{"compound": "Sn4As3", "space_group": "R-3m", "system": "P substituting for As (site 2 of 2), 8.33% P", "method": "PBEsol", "density of states within about 0.4 eV of the Fermi level [states/eV per atom]": 0.351}
{"compound": "Ti2CN", "space_group": "#2", "system": "neutral vacant C site, 32-site supercell", "method": "r2SCAN", "density of states within about 0.4 eV of the Fermi level [states/eV per atom]": 0.300}
{"compound": "Ni2Si", "space_group": "Fm-3m", "system": "neutral Si vacancy, 24-atom cell", "method": "RPBE", "density of states within about 0.4 eV of the Fermi level [states/eV per atom]": 0.441}
{"compound": "Ni6FeMn", "space_group": "#123", "system": "-2% biaxial strain in the (001) plane", "method": "PBE", "density of states within about 0.4 eV of the Fermi level [states/eV per atom]": 0.817, "spin polarisation near the Fermi level [%]": -19.18, "largest spin moment on one atom [μB]": 3.114}
{"compound": "TiSSe", "space_group": "#156", "method": "PBE+D3(BJ)", "density of states within about 0.4 eV of the Fermi level [states/eV per atom]": 0.272}
{"compound": "Hf3Ge2", "space_group": "P4/mbm", "system": "Sc substituting for Hf (6-fold site), 1 in 18", "method": "r2SCAN", "density of states within about 0.4 eV of the Fermi level [states/eV per atom]": 0.592}
{"compound": "Zr3CN", "space_group": "#161", "system": "neutral vacant N site, 30-site supercell", "method": "r2SCAN", "density of states within about 0.4 eV of the Fermi level [states/eV per atom]": 0.592}
{"compound": "VTa2C3", "space_group": "#164", "method": "r2SCAN", "density of states within about 0.4 eV of the Fermi level [states/eV per atom]": 0.398}
{"compound": "BiAgK2Sb2", "space_group": "#115", "system": "Hf-on-Bi substitution, site fraction 1/4", "method": "PBE", "density of states within about 0.4 eV of the Fermi level [states/eV per atom]": 0.130}
{"compound": "ThCr2Si2-type BaRh2As2", "space_group": "I4/mmm", "system": "Cs substituting for Ba, 1 in 5", "method": "PBEsol", "density of states within about 0.4 eV of the Fermi level [states/eV per atom]": 0.613}
{"compound": "GaTaP", "space_group": "#189", "system": "As-on-P substitution (next to 3 Ga and 6 Ta), 11.1% As substitution", "method": "PBEsol", "density of states within about 0.4 eV of the Fermi level [states/eV per atom]": 0.479}
{"compound": "GaPd5As", "space_group": "#123", "method": "PBE", "density of states within about 0.4 eV of the Fermi level [states/eV per atom]": 0.187}
{"compound": "Al2NbTi3C2", "space_group": "#156", "system": "Ge-on-C substitution (next to 6 Ti), 12.5% Ge substitution", "method": "PBEsol", "density of states within about 0.4 eV of the Fermi level [states/eV per atom]": 0.427}
{"compound": "fluorite-type CoSi2", "space_group": "Fm-3m", "method": "PBE", "density of states within about 0.4 eV of the Fermi level [states/eV per atom]": 0.366}
{"compound": "InCuNi2", "space_group": "#187", "method": "r2SCAN", "density of states within about 0.4 eV of the Fermi level [states/eV per atom]": 0.707}
{"compound": "CuSrP", "space_group": "#194", "system": "neutral vacant Cu site, 24-site supercell", "method": "PBE", "density of states within about 0.4 eV of the Fermi level [states/eV per atom]": 0.179}